Calculated properties

PBEsol predicts that Mg3Cu2Zn (space group Cmmm) has a longitudinal sound speed in the polycrystalline material of 4.944 km/s, a speed of sound (shear waves, polycrystal) of 2.672 km/s and a Debye temperature derived from elastic moduli of 354.6 K. PBEsol predicts that InGa₂Al₂Sb₅ (space group Cm, monoclinic) has a longitudinal sound speed in the polycrystalline material of 4.149 km/s, a speed of sound (shear waves, polycrystal) of 2.341 km/s and a Debye temperature derived from elastic moduli of 249.7 K. PBEsol gives Na₂Li₂Ca₄SbAsP₂ (space group Pm, monoclinic) a longitudinal sound speed in the polycrystalline material of 4.893 km/s, a speed of sound (shear waves, polycrystal) of 2.692 km/s and a Debye temperature derived from elastic moduli of 302.5 K. PET-OMat-S (machine-learned potential) gives AlB3Sb2As2 (space group Cm) a longitudinal sound speed in the polycrystalline material of 5.519 km/s, a speed of sound (shear waves, polycrystal) of 3.163 km/s and a Debye temperature derived from elastic moduli of 395.3 K. PET-MAD-S 1.6 (machine-learned potential) predicts that cubic perovskite CsMgCl3 (space group Pm-3m) has a longitudinal sound speed in the polycrystalline material of 4.469 km/s, a speed of sound (shear waves, polycrystal) of 2.664 km/s and a Debye temperature derived from elastic moduli of 296.1 K. PBEsol gives Hf₅Zr₃S₄ (space group Cm, monoclinic) a longitudinal sound speed in the polycrystalline material of 4.742 km/s, a speed of sound (shear waves, polycrystal) of 2.402 km/s and a Debye temperature derived from elastic moduli of 299.8 K. PBEsol gives Pd₈Au₂AlIn (space group P-1, triclinic) a longitudinal sound speed in the polycrystalline material of 4.426 km/s, a speed of sound (shear waves, polycrystal) of 1.933 km/s and a Debye temperature derived from elastic moduli of 262.2 K. PBEsol gives Ca2In4SO7 (space group R3m) a longitudinal sound speed in the polycrystalline material of 5.242 km/s, a speed of sound (shear waves, polycrystal) of 2.429 km/s and a Debye temperature derived from elastic moduli of 330.5 K. PBEsol gives Ta5Nb3AlGaGe2 (space group P1) a longitudinal sound speed in the polycrystalline material of 5.449 km/s, a speed of sound (shear waves, polycrystal) of 3.115 km/s and a Debye temperature derived from elastic moduli of 403.9 K. PBEsol predicts that Zr₂TiO (space group C2/c, monoclinic) has a longitudinal sound speed in the polycrystalline material of 5.448 km/s, a speed of sound (shear waves, polycrystal) of 2.290 km/s and a Debye temperature derived from elastic moduli of 305.5 K. LDA gives ScAlRu₂ (space group Fm-3m, cubic) a longitudinal sound speed in the polycrystalline material of 6.121 km/s, a speed of sound (shear waves, polycrystal) of 3.128 km/s and a Debye temperature derived from elastic moduli of 431.0 K. PET-OMat-S (machine-learned potential) gives YPtPdIn (space group F-43m, cubic) a longitudinal sound speed in the polycrystalline material of 3.554 km/s, a speed of sound (shear waves, polycrystal) of 1.239 km/s and a Debye temperature derived from elastic moduli of 155.4 K.